Simulation summary

According to DFT-PBEsol, Li6InAuS4 (R-3) has a calculated smallest valence-to-conduction band gap at the same k-point of 1.410 eV.
According to DFT-PBE, NiVTe4 (No. 11) has a calculated band gap E_g of 0.00 eV.